Ruddlesden-Popper-type Ba5Sn4O13, stress-free; DFT-LDA (remark: not checked against measurements); reaction energy from 4 perovskite BaSnO3 and 1 rock-salt BaO -493.5 meV per formula unit